{"compound": "trigonal ordered Ga0.5Al0.5Te0.125Se0.875", "space_group": "P3m1, no. 156", "system": "(0001) biaxial strain, ε∥ = +1.5%, ε⊥ = 0", "method": "r2SCAN+D3(BJ)", "elastic strain energy [meV/atom]": 4.179, "average in-plane stress (σxx + σyy)/2 (tensile > 0) [GPa]": 1.786}
{"compound": "tetragonal Ru5Sn2Si", "space_group": "I4/mmm, no. 139", "method": "PET-OMat-S (machine-learned potential)", "remark": "doubtful: it relaxed to a cell whose proportions differ from the given one's by over 8%", "ΔHf [eV/atom]": 0.0}